Calculated properties

[r2SCAN meta-GGA] ordered Y2As0.5Sb0.5Bi (P2/m, monoclinic), same cell size and shape as Sc4AsSbBi2: electronic DOS in a window of about ±0.2 eV centered on the Fermi energy = 0.125 states/eV per atom
[DFT (PBEsol)] CoPdNi4 (P3m1, trigonal), -1.2% uniaxial deformation along [11-20]: electronic DOS in a window of about ±0.2 eV centered on the Fermi energy = 1.386 states/eV per atom, spin polarization around the Fermi energy = -74.07 %, maximum atom-resolved spin moment = 1.752 Bohr magnetons, ΔE vs. the undeformed cell = 1.496 meV atom⁻¹, uniaxial stress (+ tensile, − compressive) = -3.750 GPa
[r2SCAN meta-GGA] Ta3Pt (Pm-3n, cubic): electronic DOS in a window of about ±0.2 eV centered on the Fermi energy = 1.116 states/eV per atom
[DFT (PBEsol)] ZrZnIn2 (P4/mmm, tetragonal), under 1.5 GPa pressure: electronic DOS in a window of about ±0.2 eV centered on the Fermi energy = 0.253 states/eV per atom, average electron speed at the Fermi level = 8.541 10⁵ m/s
[LAK] Mg2Ga (P4/nmm, tetragonal): electronic DOS in a window of about ±0.2 eV centered on the Fermi energy = 0.320 states/eV per atom
[r2SCAN-L] W3Cr (Cmmm, orthorhombic): electronic DOS in a window of about ±0.2 eV centered on the Fermi energy = 0.561 states/eV per atom, average electron speed at the Fermi level = 5.688 10⁵ m/s
[optB88-vdW] IrAgCuGa (F-43m, cubic), same cell size and shape as IrPdCuGa: electronic DOS in a window of about ±0.2 eV centered on the Fermi energy = 0.357 states/eV per atom, average electron speed at the Fermi level = 7.647 10⁵ m/s
[r2SCAN meta-GGA] BaCaIrAgN (Imma), -1% biaxial strain in the (001) plane: electronic DOS in a window of about ±0.2 eV centered on the Fermi energy = 0.408 states/eV per atom, ΔE vs. the undeformed cell = 2.853 meV atom⁻¹, average in-plane stress (σ_xx + σ_yy)/2 (tensile > 0) = -2.091 GPa
[EV93] YZn3Cu2 (Cmmm, orthorhombic): electronic DOS in a window of about ±0.2 eV centered on the Fermi energy = 0.487 states/eV per atom
[HSE06 hybrid DFT] Li3ErBi2 (P-3m1, trigonal): electronic DOS in a window of about ±0.2 eV centered on the Fermi energy = 0.020 states/eV per atom, spin polarization around the Fermi energy = 74.37 %, maximum atom-resolved spin moment = 3.020 Bohr magnetons
[LAK] Ta5Mo (Cmmm, orthorhombic): electronic DOS in a window of about ±0.2 eV centered on the Fermi energy = 1.011 states/eV per atom
[r2SCAN+rVV10] CrMn2Si (Fm-3m, cubic): electronic DOS in a window of about ±0.2 eV centered on the Fermi energy = 0.639 states/eV per atom, average electron speed at the Fermi level = 2.364 10⁵ m/s
[r2SCAN meta-GGA] TaMoPt4 (Pmmm, orthorhombic): electronic DOS in a window of about ±0.2 eV centered on the Fermi energy = 0.548 states/eV per atom
[HSE06 hybrid DFT] ScZr2Mg (I-4m2, tetragonal): electronic DOS in a window of about ±0.2 eV centered on the Fermi energy = 1.072 states/eV per atom, average electron speed at the Fermi level = 2.901 10⁵ m/s
[r2SCAN+SOC] BaRhSnGe2 (I4mm, tetragonal), same cell size and shape as BaNiSnGe2: electronic DOS in a window of about ±0.2 eV centered on the Fermi energy = 0.337 states/eV per atom
[r2SCAN meta-GGA] MoPt (Pmma), -0.5% uniaxial strain along [001]: electronic DOS in a window of about ±0.2 eV centered on the Fermi energy = 0.668 states/eV per atom, average electron speed at the Fermi level = 3.962 10⁵ m/s, ΔE vs. the undeformed cell = 0.568 meV atom⁻¹, uniaxial stress (+ tensile, − compressive) = -2.131 GPa
[HSE06+D3(BJ)] TiMoSSe3 (P3m1, trigonal), (0001)-plane biaxial strain: +0.8%: electronic DOS in a window of about ±0.2 eV centered on the Fermi energy = 0.163 states/eV per atom, ΔE vs. the undeformed cell = 1.805 meV atom⁻¹, average in-plane stress (σ_xx + σ_yy)/2 (tensile > 0) = 1.818 GPa
[MS-B86bl] La4Cu3Ge (Pmm2), +0.8% biaxial strain in the (001) plane: electronic DOS in a window of about ±0.2 eV centered on the Fermi energy = 1.064 states/eV per atom
[MS-B86bl] Ni2CuAl (Pmmm, orthorhombic): electronic DOS in a window of about ±0.2 eV centered on the Fermi energy = 0.335 states/eV per atom, average electron speed at the Fermi level = 5.507 10⁵ m/s
[mBEEF] La3GaO (Pm-3m, cubic), same cell size and shape as La3AlO: electronic DOS in a window of about ±0.2 eV centered on the Fermi energy = 0.627 states/eV per atom
[TPSS] Al4Si (I4/m, tetragonal): electronic DOS in a window of about ±0.2 eV centered on the Fermi energy = 0.396 states/eV per atom
[r2SCAN+D3(BJ)] CdGaSn2 (P4/mmm, tetragonal) (remark: doubtful): electronic DOS in a window of about ±0.2 eV centered on the Fermi energy = 0.437 states/eV per atom, average electron speed at the Fermi level = 11.36 10⁵ m/s
[HSE06 hybrid DFT] CuHf2Bi3 (P-4m2, tetragonal): electronic DOS in a window of about ±0.2 eV centered on the Fermi energy = 0.373 states/eV per atom, G_Hill = 40.88 GPa, E_VRH = 106.2 GPa, elastic stiffness constant C11 = 124.6 GPa, elastic stiffness constant C12 = 77.49 GPa, elastic stiffness constant C13 = 58.95 GPa
[DFT-LDA] V5Ga (Cmmm), on the lattice of V5Si: electronic DOS in a window of about ±0.2 eV centered on the Fermi energy = 1.040 states/eV per atom